Calculated properties

1. gas-phase dissociative electron attachment e⁻ + MoO2(OMe)2 → MoO2(OMe) + OCH3⁻: ωB97M-V//ωB97X-D3(BJ) (remark: not checked against measurements) reaction threshold energy from thermochemistry at 0 K 2.56 eV
2. clean (110) surface of molybdenum, reaction MoCl5 → MoCl5* (between the inhibitors) at a full inhibitor layer of butylamine (bound by BuNH2 → C4H10N* + ½ H2; 5.9 per nm²), 1.54 nm² cell, gas at 10 Pa: transition-state theory on r2SCAN+rVV10 (remark: not checked against measurements; each molecule is taken to wait as the bound ion; from a constrained structure, not a true saddle; the adsorbed precursor is ionized, so this holds only at about one per cell; the inhibitors move aside, over an unknown barrier; the top may be a constrained point on the way into the layer; with estimated vibrations) log10 of the pre-exponential factor for the reaction from the adsorbed state in s⁻¹ at 400 °C 12.2, log10 of the rate constant from the adsorbed state in s⁻¹ at 400 °C -2.9
3. (0001) surface of β-Si$_3$N$_4$ bearing 6.0 NH$_2$ and 6.0 NH per square nanometer, gain peak (mostly the antisymmetric N-H stretch of hydrogen-bonded NH2 bonded to Si) in the infrared difference spectrum (after less before, reacting groups only, field normal to the surface, 20 cm-1 line width) of the step Mo(CO)6 → Mo(CO)5* + CO, 1.5 nm² cell: r2SCAN+rVV10 (remark: such values missed their lab check in r2SCAN+rVV10; the product may have lower forms) harmonic frequency 3613 1/cm
4. CH$_2$C(CH$_2$)OH adsorbed on the Cu (111) facet: rev-vdW-DF2 net charge of the adsorbed species by Bader analysis -0.21 e, work function change upon adsorption at one adsorbate per 0.9 nm² -0.62 eV, wavenumber of the stiffest harmonic adsorbate mode 3541 1/cm
5. SiH$_2$F$_2$ adsorbate on Ni-terminated δ-Ni$_2$Si(100) (lattice axes b < a < c): detailed balance with unit sticking on optB88-vdW//rev-vdW-DF2 (remark: the same calculation in rev-vdW-DF2 missed its lab check on binding energies) log10 k$_{des}$ (s⁻¹) at 200 °C -0.4, log10 k$_{des}$ (s⁻¹) at 300 °C 2.6, log10 k$_{des}$ (s⁻¹) at 400 °C 4.6
6. non-crystalline In-Zn oxide of metal composition In:Zn = 2:1, In atom (bonded to 5 O; 3.55 Å from the defect) at an O vacancy holding one H (charge +1; as H on metal; the missing O was bonded to 3 In; nearest metals In at 1.8 Å, In at 2.1 Å, In at 3.5 Å, In at 3.6 Å and In at 3.6 Å): r2SCAN (remark: such values missed their lab check, which had only other elements; a learned potential made the glass; includes a lasting rearrangement of the glass; the sign means little, as η is near 1) quadrupole coupling constant C_Q of ¹¹⁵In 173 MHz, quadrupolar asymmetry 0.92
7. layered hexagonal (held flat) AlN with In on 8.33% of the cation sites, clamped to the wurtzite phase's (0001) plane at -1% biaxial strain, one quasi-random Al44In4N48 cell: r2SCAN+rVV10 (remark: not checked against measurements) relative energy with respect to the wurtzite film 554.2 meV per formula unit
8. quartz (SiO$_2$) (#154), interstitial S diffusion, path: the lowest for long-range travel along one line, charge -2: PBEsol (remark: a rival form or path lies close; not checked against measurements) volume of migration, defined as +∂E$_m$/∂p -2.5 Å³, ∂E$_m$/∂ε$_{biax}$ in the (001) plane, tensile strain positive 21 meV/%, smallest signed change in migration barrier per unit tensile strain over all orientations, uniaxial stress along [100] -19 meV/%, max. dE_m/dε over orientations (uniaxial stress ∥ [100], tensile ε > 0) 29 meV/%
9. AlCl3/Ag(111), clean surface, coverage 0.87 per nm², intact: rev-vdW-DF2 (remark: the same calculation in r2SCAN+rVV10 missed its lab check) E$_{ad}$ referenced to 0.5 Al$_2$Cl$_6$ -0.42 eV
10. Ge-O bond breaking by HF(aq) plus H$_3$O⁺(aq) in GeO$_2$ modeled as a GeCl$_2$(OH)-OGeH$_3$ cluster, 3 further explicit waters, etchant at 1 mol/L, its parts already together, associative path: LC-ωPBE-D3(BJ)/SMD//B3LYP-D4 (remark: this method missed its lab check; no saddle was found, so a constrained structure stands in for it) G(TS3, Ge-O breaking) − ΣG(isolated reactants) at 25 °C 30.9 kJ/mol
11. EI fragmentation of gaseous Si(CF$_3$) to Si⁺ (Si(CF$_3$) + e⁻ → Si⁺ + CF$_3$ + 2e⁻): ωB97M-V//ωB97X-D3(BJ) (remark: not checked against measurements) reaction threshold energy from thermochemistry at 0 K 10.83 eV
12. monolayer of MoS2, then modified (added O: 5.7 per nm²), recoil ejection of MoO6S from the surface, kick along the outward normal to the group MoO6S as a whole, which has 1 Mo-O bond to the surface and whose Mo lies 2.66 Å below the highest atom, 1.40 nm² cell at 0 K, one trajectory after a recoil of 2.389 eV: r2SCAN molecular dynamics (remark: may be off, as the trajectory didn't conserve energy well) max. MoO$_6$S restoring force 2.23 eV/Å, vertical displacement of MoO$_6$S at maximum force 0.580 Å, angle between the MoO$_6$S velocity and the surface normal at the moment of escape 9 °, lateral center-of-mass kinetic energy of MoO$_6$S upon detachment from the surface 0.01 eV, rotational and vibrational kinetic energy of MoO$_6$S on leaving the surface 0.25 eV, slab KE as the MoO$_6$S fragment clears the surface 0.37 eV
13. non-crystalline In-Zn oxide of metal composition In:Zn = 1:3, O atom (bonded to 1 In and 3 Zn; 3.42 Å from the defect) at an O vacancy (charge +2; the missing O was bonded to 2 In and 2 Zn; nearest metals In at 2.2 Å, Zn at 2.5 Å, Zn at 2.5 Å, In at 2.7 Å and In at 3.2 Å): r2SCAN (remark: such values missed their lab check; a learned potential made the glass) nuclear quadrupole coupling constant C_Q of ¹⁷O 4.15 MHz, quadrupolar asymmetry 0.26
14. amorphous InGaZnO4 (cooled at 270 K/ps), Zn atom (bonded to 5 O; 3.87 Å from the defect) at an O vacancy holding one H (charge +1; as H on metal; the missing O was bonded to 2 In and 1 Ga; nearest metals Ga at 1.9 Å, In at 2.1 Å, In at 2.5 Å, Ga at 3.5 Å and In at 3.5 Å): LAK on r2SCAN geometries (remark: such values missed their lab check; a learned potential made the glass) ⁶⁷Zn quadrupole coupling constant (C_Q) 25.7 MHz
15. InP (#216), (110) antiphase boundary, after sliding sideways from the ideal structure, under 3% tensile strain along the plane's normal, counting the work against that constant stress: r2SCAN (remark: not checked against measurements) fault energy per unit area 469 mJ/m²
16. vacancy-compensated monoclinic P21/c ZrO$_2$ (12.5 cation% Al, 3.12% of O sites vacant) with the dopants in successively filled adjacent cation layers perpendicular to [010] of the polar phase, stress-free, Zr28Al4O62 cell: r2SCAN+rVV10 (remark: the monoclinic phase is strongly distorted) mean static dielectric constant at fixed strain 18.4, smallest principal component of the clamped static dielectric tensor 15.9, intermediate principal static κ at fixed strain 18.6, ε$_{max}$^S (static, largest principal value) 20.6